1. GaPt2Mn (Fm-3m): HSE06 (remark: without LO-TO splitting) top optical phonon 223 cm-1
2. Li6PO5I (F-43m): HSE06 (remark: doubtful: it includes the strain energy of another functional's geometry) energy of formation -2.18 eV/atom
3. CuCo3Nb2 (R-3m): PBEsol bulk modulus 242 GPa
4. ordered Cd0.8Hg0.2Se0.2Te0.8 (R3m): PET-OMat-S (machine-learned potential) (remark: without LO-TO splitting) top optical phonon 171 cm-1